Simulation summary

| formula | case | functional | remark | result |
|---|---|---|---|---|
| surface-hydroxylated (-111)-oriented monoclinic HfO₂ carrying 2.3 terminally bound and 2.3 bridged OH per nm² | reaction MoOCl4 → MoOCl3* + Cl*, A = 1.31 nm² per cell | r2SCAN+rVV10 | this method missed its lab check on barriers; a higher saddle may lie on the way; a lower path may exist; other bonds change too | transition-state energy (relative to the separated reactants) -2.05 eV |
| bare W(110) | reaction [C6H5O]* + HfCl4 → Cl* + [C6H5O]HfCl3* at a full inhibitor layer of phenol (bound by phenol → C6H5O* + ½ H2; 2.7 per nm²), 1.48 nm² cell | optB88-vdW//r2SCAN+rVV10 | not checked against measurements; the top may be a constrained point on the way into the layer | transition-state energy (relative to the separated reactants) -0.67 eV |
| Ru (0001), bare | reaction [C8H17S]* + RuO4 → [C8H17S]ORuO3* at a full inhibitor layer of 1-octanethiol (bound by OctSH → C8H17S* + ½ H2; 5.7 per nm²), A = 1.57 nm² per cell | rev-vdW-DF2//r2SCAN+rVV10 | not checked against measurements; the top may be a constrained point on the way into the layer | transition-state energy (relative to the separated reactants) 0.64 eV |
| TiN (100), bare | reaction Ru(EtCp)(NC4H4) → C11H12NRu* + H* (by C-H scission, on the surface's metal atoms; Ru(EtCp)(NC4H4) = (ethylcyclopentadienyl)(pyrrolyl)ruthenium) at a full inhibitor layer of acetic acid (bound by AcOH → C2H3O2* + ½ H2; 5.6 per nm²), less one molecule per cell,, A = 1.78 nm² per cell | rev-vdW-DF2//r2SCAN+rVV10 | not checked against measurements; from a constrained structure, not a true saddle | transition-state energy (relative to the separated reactants) 0.56 eV; shift of the transition-state energy by the inhibitor (inhibited less uninhibited surface, each at its best site) 0.84 eV |
| wurtzite-type CoO(0001) surface with a bridging OH coverage of 5.7 nm⁻² (model of the native oxide of Co) | reaction O-H* + MoO2Cl2 → O-MoO2Cl* + HCl at a full inhibitor layer of butylphosphonic acid (bound by BuPO3H2 → PC4H10O3* + H*; 2.8 per nm²), less one molecule per cell,, A = 1.40 nm² per cell | r2SCAN+rVV10 | not checked against measurements | transition-state energy (relative to the separated reactants) -1.46 eV; activation barrier (from the adsorbed state) 0.75 eV; shift of the transition-state energy by the inhibitor (inhibited less uninhibited surface, each at its best site) 0.19 eV; reaction energy (from the separated reactants to the adsorbed products) -1.58 eV; reaction energy (from the separated reactants to the separated products) -1.16 eV |
| amorphous Al₂O₃ with 7.2 OH/nm² | reaction [C6H5N]H* + InCp → [C6H5N]In* + CpH (InCp = (cyclopentadienyl)indium) at a full inhibitor layer of aniline (bound by aniline + OH* → C6H6N* + H2O; 4.5 per nm²), less one molecule per cell,, A = 1.11 nm² per cell | optB88-vdW//r2SCAN+rVV10 | not checked against measurements; one patch of a glass that a learned potential made; the slab has a lower form | transition-state energy (relative to the separated reactants) 0.76 eV; activation barrier (from the adsorbed state) 1.31 eV; reaction energy (from the separated reactants to the adsorbed products) 0.15 eV; reaction energy (from the separated reactants to the separated products) 0.78 eV |
| Co (0001), bare | reaction RuCp2 → Ru(C5H5)* + C5H5* (RuCp2 = bis(cyclopentadienyl)ruthenium), A = 0.84 nm² per cell | optB88-vdW//r2SCAN+rVV10 | r2SCAN+rVV10 missed its lab check on barriers; a higher saddle may lie on the way; crowded by its periodic images | transition-state energy (relative to the separated reactants) -0.44 eV |
| clean NiSi(010) (Pnma setting, b the shortest axis) | reaction MoO2Cl2 → MoOCl2* + O* at a full inhibitor layer of aniline (bound by aniline → C6H6N* + H*; 2.7 per nm²), A = 1.13 nm² per cell | optB88-vdW//r2SCAN+rVV10 | not checked against measurements; the slab has a lower form | transition-state energy (relative to the separated reactants) -1.64 eV; activation barrier (from the adsorbed state) 1.07 eV; shift of the transition-state energy by the inhibitor (inhibited less uninhibited surface, each at its best site) -0.11 eV; reaction energy (from the separated reactants to the adsorbed products) -2.01 eV |
| amorphous SiO2 with 4.1 OH per nm² | reaction O-[C3H9Si]* + GaMe3 → O-GaMe2* + [C3H9Si]Me (GaMe3 = trimethylgallium) at a full inhibitor layer of (dimethylamino)trimethylsilane (bound by SiMe3(NMe2) + H* → SiC3H9* + C2H7N; 2.8 per nm²), 1.45 nm² cell | r2SCAN+rVV10 | not checked against measurements; one patch of a glass that a learned potential made; the slab has a lower form | transition-state energy (relative to the separated reactants) 1.57 eV; activation barrier (from the adsorbed state) 2.09 eV; reaction energy (from the separated reactants to the adsorbed products) -0.14 eV; reaction energy (from the separated reactants to the separated products) 0.26 eV |
| hydroxylated wurtzite ZnO(0001), with 5.6 bridging OH per nm² | reaction HfCl4 → HfCl3* + Cl* at a full inhibitor layer of butanethiol (bound by BuSH + OH* → C4H9S* + H2O; 5.5 per nm²), less one molecule per cell,, 1.44 nm² cell | ωB97M-V//r2SCAN+rVV10 | not checked against measurements; the polar slab has an unscreened field; the top may be a constrained point on the way into the layer; the top of the way in, as none of the reaction's own was located | transition-state energy (relative to the separated reactants) 0.04 eV |
| a-Si₃N₄ surface bearing 4.3 NH₂ groups and 4.3 NH groups per nm² | reaction [C8H17O3P]H* + Hf(NMe2)4 → [C8H17O3P]Hf(NMe2)3* + HNMe2 (Hf(NMe2)4 = tetrakis(dimethylamido)hafnium) at a full inhibitor layer of octylphosphonic acid (bound by OctPO3H2 + NH2* → PC8H18O3* + NH3; 4.3 per nm²), A = 1.16 nm² per cell | rev-vdW-DF2//r2SCAN+rVV10 | not checked against measurements; from a constrained structure, not a true saddle; its edge-sharing tetrahedra may be unusually reactive; one patch of a glass that a learned potential made; the slab has a lower form | transition-state energy (relative to the separated reactants) 4.14 eV; activation barrier (from the adsorbed state) 4.66 eV |
| a-MoO₃ surface (4.1 OH nm⁻²) representing the native oxide of molybdenum | reaction Ru(EtCp)2 → C14H17Ru* + H* (by C-H scission; Ru(EtCp)2 = bis(ethylcyclopentadienyl)ruthenium) at a full inhibitor layer of aniline (bound by aniline + OH* → C6H6N* + H2O; 2.7 per nm²), A = 1.46 nm² per cell | HSE06-D3(BJ)//r2SCAN+rVV10 | not checked against measurements; from a constrained structure, not a true saddle; one patch of a glass that a learned potential made | transition-state energy (relative to the separated reactants) 0.54 eV; activation barrier (from the adsorbed state) 1.58 eV; shift of the transition-state energy by the inhibitor (inhibited less uninhibited surface, each at its best site) 0.54 eV |
| Cu (111), bare | reaction C6H5S* + H2 → PhSH + H* at a full inhibitor layer of benzenethiol (bound by PhSH → C6H5S* + ½ H2; 5.4 per nm²), A = 1.48 nm² per cell | rev-vdW-DF2//r2SCAN+rVV10 | r2SCAN+rVV10 missed its lab check on layers' densities and losses; a higher saddle may lie on the way | transition-state energy (relative to the separated reactants) 0.99 eV; largest barrier from a minimum on the path itself 0.61 eV |
| bare Si-Co-Si-terminated CoSi₂(111) surface | reaction RuO4 → RuO3* + O* (with further changes of bonds), A = 1.10 nm² per cell | rev-vdW-DF2//r2SCAN+rVV10 | r2SCAN+rVV10 missed its lab check on barriers; a higher saddle may lie on the way; a structure isn't fully relaxed; other bonds change too | transition-state energy (relative to the separated reactants) -5.82 eV; largest barrier from a minimum on the path itself 0.38 eV |
| clean C54-TiSi₂(001) | reaction MoCl5 → MoCl4* + Cl* at a full inhibitor layer of ethanol (bound by EtOH → C2H5O* + H*; 5.1 per nm²), less one molecule per cell,, A = 1.57 nm² per cell | r2SCAN+rVV10 | not checked against measurements; the inhibitors move aside, over an unknown barrier; the slab has a lower form; the top may be a constrained point on the way into the layer | transition-state energy (relative to the separated reactants) -1.23 eV; shift of the transition-state energy by the inhibitor (inhibited less uninhibited surface, each at its best site) 6.03 eV |
| (2×1)-reconstructed Si(100) with each dimer capped by one OH and one H (OH groups all on the same side of the row) | reaction O-[C3H9Si]* + MoO2Cl2 → O-MoOCl2(O[C3H9Si])* at a full inhibitor layer of (dimethylamino)trimethylsilane (bound by SiMe3(NMe2) + H* → SiC3H9* + C2H7N; 3.4 per nm²), A = 1.18 nm² per cell | optB88-vdW//r2SCAN+rVV10 | not checked against measurements; an electron may have moved between the precursor and the surface | transition-state energy (relative to the separated reactants) 1.92 eV; activation barrier (from the adsorbed state) 2.36 eV |
| (110)-oriented Mo with a (2×1) superstructure of O in threefold hollows (one O per two surface Mo atoms) | reaction Ru(tmm)(CO)3 → RuC6H6O2* + CO* (Ru(tmm)(CO)3 = tricarbonyl(trimethylenemethane)ruthenium) at a full inhibitor layer of aniline (bound by aniline → C6H6N* + ½ H2; 3.9 per nm²), A = 1.82 nm² per cell | rev-vdW-DF2//r2SCAN+rVV10 | not checked against measurements; a higher saddle may lie on the way; from a constrained structure, not a true saddle; the inhibitors move aside, over an unknown barrier | transition-state energy (relative to the separated reactants) 2.83 eV; activation barrier (from the adsorbed state) 3.20 eV; shift of the transition-state energy by the inhibitor (inhibited less uninhibited surface, each at its best site) 3.05 eV |
| uncovered cubic TaN(100) in a distorted form | reaction C4H12NSi* + NH3 → C4H14N2Si + H* at a full inhibitor layer of bis(dimethylamino)dimethylsilane (bound by SiMe2(NMe2)2 → SiC4H12N* + C2H6N*; 1.3 per nm²), A = 1.54 nm² per cell | r2SCAN+rVV10 | this method missed its lab check on layers' densities and losses; from a constrained structure, not a true saddle; its electronic state is in doubt; the ideal slab's distortion is peculiar to this cell | transition-state energy (relative to the separated reactants) 1.71 eV |